Calculated properties

formula & symmetry & case & method & result \\
\hline
YMnCo4 & F-43m & neutral Y-on-Mn antisite, 24-atom cell, from the pure elements & r²SCAN+rVV10 & ΔE$_{f}$ 0.19 eV \\
YB & Cmcm, #63 & (100) slab, film 3.5 angstroms in thickness & HISS & work function Φ 2.77 eV \\
CdHg$_{4}$Se$_{3}$Te$_{2}$ & Imm2, #44 & (100) slab, film 8.9 angstroms in thickness & HSEsol & IP 5.68 eV \\
MnSnSe$_{4}$ & - & neutral Se-on-Sn antisite in a sheet, 36-atom host supercell & r2SCAN meta-GGA & density of electronic states g(E) within roughly 0.4 eV on either side of the Fermi level 0.139 states/eV per atom; spin polarisation of the electronic states near the Fermi level 40.09 %; total spin magnetic moment of the cell 18 Bohr magnetons; largest single-site spin moment (m$_{max}$) 3.419 Bohr magnetons \\